Calculated properties

formula	space group	functional	VRH shear modulus G [GPa]	VRH Young's modulus [GPa]	elastic modulus C11 [GPa]	elastic modulus C12 [GPa]	elastic modulus C13 [GPa]	elastic modulus C33 [GPa]
KMg2Cd2As3	R-3m	DFT (PBEsol)	24.38	60.26	89.69	33.34	14.89	53.65